Simulation summary

When monoclinic Ga2GeSiO7 (space group Cm) is calculated with PBE, the ΔHf is -2.0 eV atom⁻¹.

We ran LDA on CsCl-type TiCo and found that its density of states within about 0.2 eV of the Fermi energy is 1.293 states/eV per atom, its average electron speed at the Fermi level is 3.393 10⁵ m/s and its max. atomic spin moment ms is 0.000 μ_B.

When WMo3S8 (space group Imm2) is calculated with r2SCAN+rVV10, the hole effective mass (harmonic mean over directions) is 0.731 m_0.

When Ga2TeSe (space group R3m) is calculated with PBE+D3(BJ), the hole effective mass (harmonic mean over directions) is 0.192 m_0, the VRH shear modulus G is 18.84 GPa, the E_VRH is 46.54 GPa, the elastic stiffness constant C11 is 80.53 GPa and the elastic stiffness constant C12 is 20.22 GPa.